Formula	Symmetry	System	Functional	Remark	Result
OH-terminated amorphous Al2O3 (7.2 OH nm⁻²)	-	reaction O-[C3H9Si]* + Mo(NtBu)2(NMe2)2 → O-Mo(NtBu)2(NMe2)* + [C3H9Si]NMe2 (Mo(NtBu)2(NMe2)2 = bis(tert-butylimido)bis(dimethylamido)molybdenum) at a full inhibitor layer of (dimethylamino)trimethylsilane (bound by SiMe3(NMe2) + H* → SiC3H9* + C2H7N; 2.7 per nm²), less one molecule per cell,, supercell area of 1.11 nm²	optB88-vdW//r2SCAN+rVV10	not checked against measurements; crowded by its periodic images; one patch of a glass that a learned potential made; the slab has a lower form	activation barrier (from the adsorbed state) 1.76 eV
reaction Ti(CH3CH(CH3)O)4* + H* → Ti(CH3CH(CH3)O)3* + CH3CH(CH3)OH* on Si-terminated C54-TiSi2(111)	-	-	RPBE//rev-vdW-DF2	this method puts whole depositions too far uphill	reaction energy (each species adsorbed separately) 0.10 eV
(2×2)-O_hcp/Ru(0001) at θ_O = 0.25	-	Cl atom (in Cl3Ti; bonded to Ti) of the adsorbed product of the step TiCl4 → TiCl3* + Cl*, coverage 0.99 × 10¹⁴ cm⁻²	PBEsol ΔSCF on r2SCAN+rVV10 geometries	not checked against measurements; the product may have lower forms	core-level Cl 2p3/2 binding-energy shift (relative to Cl bonded to Ti in gaseous TiCl4, after adding the adsorbate-free surface's work function) -2.60 eV
the reaction CHCO* → CHC* + O* on Rh(211)	-	-	RPBE//rev-vdW-DF2	not checked against measurements	reaction energy (each species adsorbed separately) -0.39 eV
gas-phase dissociation HfI(NMe2)3⁻ → HfI(NMe2)2 + NMe2⁻	-	-	ωB97M-V//ωB97X-D3(BJ)	not checked against measurements; the ion is at best metastable; a dipole-bound anion wouldn't show in this basis	dissociation energy at 0 K 3.61 eV
gaseous Ru(EtCp)2	-	10 Pa diluted in 100 Pa N2	unimolecular rate theory on ωB97M(2)//PBE0-D3(BJ)	the same calculation in ωB97M-V missed its lab check on main-group rates	log10 of an upper bound on the total one-step unimolecular decomposition rate in s⁻¹ (100 °C) -28.8; log10 of an upper bound on the total one-step unimolecular decomposition rate in s⁻¹ (200 °C) -18.6; log10 of an upper bound on the total one-step unimolecular decomposition rate in s⁻¹ (300 °C) -11.9; log10 of an upper bound on the total one-step unimolecular decomposition rate in s⁻¹ (400 °C) -7.2; temperature at which an upper bound on the total one-step unimolecular decomposition rate reaches 0.01 s⁻¹ 560 °C
neutral Cl atom interacting with a neutral Zn atom in vacuum	-	lowest state found, referenced to the free atoms	scalar-relativistic PBE0	not checked against measurements	interaction energy (0.5 Å apart) 988.7 eV; interaction energy (0.6 Å apart) 542.0 eV; interaction energy (0.7 Å apart) 301.0 eV; interaction energy (0.8 Å apart) 176.8 eV; interaction energy (0.9 Å apart) 109.6 eV; interaction energy (1 Å apart) 70.26 eV
wurtzite Al0.75Sc0.25N alloyed with Mg and Hf at 8.33% and 8.33% of the cation sites, respectively	-	zero stress, one Al28Sc12Hf4Mg4N48 special quasirandom structure (SQS)	r²SCAN	the same calculation in r2SCAN+rVV10 missed its lab check	optical permittivity perpendicular to c 5.01; optical permittivity along c 5.30
α-quartz O2Si	-	gold-for-silicon substitution, charge +1, spin 1, about C1 symmetry, nucleus: Si with 4 O at 1.60 to 1.67 Å, 3.2 Å from the atom with the most spin, mean of 2 alike	r2SCAN on HSE06 geometries	-	net spin on the atom (in its Voronoi cell) -0.005 electrons
amorphous InGaZnO4	-	O atom (neighbours Ga at 1.97 Å (which has 4 O), Ga at 1.99 Å (4 O), Ga at 2.02 Å (4 O), Zn at 2.20 Å (5 O); 2.43 Å from the defect) at an O vacancy (charge +2; the missing O was bonded to 1 Ga and 2 Zn; nearest metals Zn at 1.9 Å, Ga at 2.1 Å, Zn at 2.6 Å, Zn at 2.8 Å and Zn at 3.3 Å)	HSE06 ΔSCF on r2SCAN geometries	not checked against measurements; a learned potential made the glass; without the cell's charged background, about 0.2 eV higher per unit of positive charge	core-level O 1s binding-energy shift (relative to its element's mean in the defect-free film) 0.91 eV
the gas-phase reaction PtCpMe3 → PtMe3 + Cp	-	-	r2SCAN-D4//PBE0-D3(BJ)	not checked against measurements	bond dissociation enthalpy at 298 K 281.7 kJ/mol
gas-phase dissociative ionization e⁻ + In(dmp) → In + dmp⁺ (rearranged) + 2 e⁻	-	dmp: 3-dimethylaminopropyl	CCSD(T)//ωB97X-D3(BJ)	not checked against measurements	thermochemical threshold energy at 0 K 7.45 eV
Al3Sc	Pm-3m, #221	vacancy-mediated migration of magnesium, Al-site substitutional–vacancy pair, vacancy also on the Al site	PBEsol on r2SCAN geometries	not checked against measurements; activation energies built on it missed their lab check	migration barrier (in all three dimensions) 0.98 eV; top of the highest hop in which the guest moves (above the lowest guest-vacancy pair) 0.67 eV
Ge_In in free-standing monolayer InSe	-	-	HSE06	-	most stable charge with Fermi level in mid gap 1 e; highest stable charge 1 e; lowest stable charge -1 e
dissociative electron attachment to gas-phase LaCl2Br yielding Cl⁻ and LaClBr	-	-	PBE0-D3(BJ)//ωB97X-D3(BJ)	not checked against measurements	thermochemical threshold energy at 0 K 1.73 eV
gas-phase reaction PMe2(NHMe) → PMe2 + NHMe	-	-	PBE0-D3(BJ)	not checked against measurements	bond dissociation enthalpy at 298 K 301.7 kJ/mol; reaction entropy at 298 K and 1 bar 179 J/(mol K)